Bi12SnO20 (I23)
functional: DFT-PBEsol
elastic constant C44: 26.58 GPa
Poisson's ratio (Hill average): 0.255
longitudinal speed of sound in a polycrystal: 3.338 km/s
transverse speed of sound in a polycrystal: 1.914 km/s
elastic Debye temperature: 251.1 K

tetragonal Pt4ScY3 (P4/mmm)
functional: PET-OMat-S (machine-learned potential)
elastic constant C44: 37.33 GPa
Poisson's ratio (Hill average): 0.342
longitudinal speed of sound in a polycrystal: 3.920 km/s
transverse speed of sound in a polycrystal: 1.922 km/s
elastic Debye temperature: 234.6 K

tetragonal Ga2CuTi2Zr (I4/mmm)
functional: MACE-MPA-0 (machine-learned potential)
elastic constant C44: 74.93 GPa
Poisson's ratio (Hill average): 0.309
longitudinal speed of sound in a polycrystal: 5.244 km/s
transverse speed of sound in a polycrystal: 2.755 km/s
elastic Debye temperature: 361.6 K

rhombohedral Y2ScP (R-3m)
functional: MACE-MPA-0 (machine-learned potential)
elastic constant C44: 17.56 GPa
Poisson's ratio (Hill average): 0.306
longitudinal speed of sound in a polycrystal: 4.583 km/s
transverse speed of sound in a polycrystal: 2.422 km/s
elastic Debye temperature: 266.7 K

tetragonal GaCr4 (I4/m)
functional: MACE-MPA-0 (machine-learned potential)
elastic constant C44: 114.7 GPa
Poisson's ratio (Hill average): 0.229
longitudinal speed of sound in a polycrystal: 6.482 km/s
transverse speed of sound in a polycrystal: 3.844 km/s
elastic Debye temperature: 548.2 K

NaRbSeO4 (I-4)
functional: SevenNet-0 (machine-learned potential)
elastic constant C44: 5.55 GPa
Poisson's ratio (Hill average): 0.369
longitudinal speed of sound in a polycrystal: 3.394 km/s
transverse speed of sound in a polycrystal: 1.546 km/s
elastic Debye temperature: 183.7 K

trigonal HfVS3Se (P3m1)
functional: r2SCAN+D3(BJ)
elastic constant C44: 14.43 GPa
largest spin moment on one atom: 1.292 μB

Nb7Ta (I4/mmm)
functional: PET-MAD-S 1.6 (machine-learned potential)
elastic constant C44: 9.16 GPa
Poisson's ratio (Hill average): 0.441
longitudinal speed of sound in a polycrystal: 3.654 km/s
transverse speed of sound in a polycrystal: 1.190 km/s
elastic Debye temperature: 153.2 K

tetragonal GaMn2AgTe4 (I-42m)
functional: MACE-MPA-0 (machine-learned potential)
remark: not the ground state
elastic constant C44: 18.43 GPa
Poisson's ratio (Hill average): 0.348
longitudinal speed of sound in a polycrystal: 3.289 km/s
transverse speed of sound in a polycrystal: 1.586 km/s
elastic Debye temperature: 166.9 K

rhombohedral InLaSe2 (R-3m)
functional: PET-OMat-S (machine-learned potential)
elastic constant C44: 19.38 GPa
Poisson's ratio (Hill average): 0.273
longitudinal speed of sound in a polycrystal: 3.287 km/s
transverse speed of sound in a polycrystal: 1.837 km/s
elastic Debye temperature: 191.3 K

trigonal V3Ta2WC3 (P3m1)
functional: PET-OMat-S (machine-learned potential)
elastic constant C44: 82.17 GPa
Poisson's ratio (Hill average): 0.302
longitudinal speed of sound in a polycrystal: 5.889 km/s
transverse speed of sound in a polycrystal: 3.136 km/s
elastic Debye temperature: 452.8 K

Ta3W2V (P4/mmm)
functional: SevenNet-l3i5 (machine-learned potential)
elastic constant C44: 46.42 GPa
Poisson's ratio (Hill average): 0.400
longitudinal speed of sound in a polycrystal: 4.339 km/s
transverse speed of sound in a polycrystal: 1.769 km/s
elastic Debye temperature: 233.8 K

tetragonal SnPt5Sb (P4/mmm)
functional: PET-OMat-S (machine-learned potential)
elastic constant C44: 46.77 GPa
Poisson's ratio (Hill average): 0.365
longitudinal speed of sound in a polycrystal: 3.860 km/s
transverse speed of sound in a polycrystal: 1.778 km/s
elastic Debye temperature: 227.5 K

rhombohedral RhNaTe2 (R-3m)
functional: PET-MAD-S 1.6 (machine-learned potential)
elastic constant C44: 15.06 GPa
Poisson's ratio (Hill average): 0.301
longitudinal speed of sound in a polycrystal: 3.334 km/s
transverse speed of sound in a polycrystal: 1.780 km/s
elastic Debye temperature: 202.2 K

tetragonal PtMo2Ta (P42/mmc)
functional: MACE-MPA-0 (machine-learned potential)
elastic constant C44: 57.07 GPa
Poisson's ratio (Hill average): 0.365
longitudinal speed of sound in a polycrystal: 5.123 km/s
transverse speed of sound in a polycrystal: 2.364 km/s
elastic Debye temperature: 313.6 K

CdBeSSe (P3m1)
functional: PET-MAD-S 1.6 (machine-learned potential)
elastic constant C44: 19.87 GPa
Poisson's ratio (Hill average): 0.321
longitudinal speed of sound in a polycrystal: 4.639 km/s
transverse speed of sound in a polycrystal: 2.380 km/s
elastic Debye temperature: 287.1 K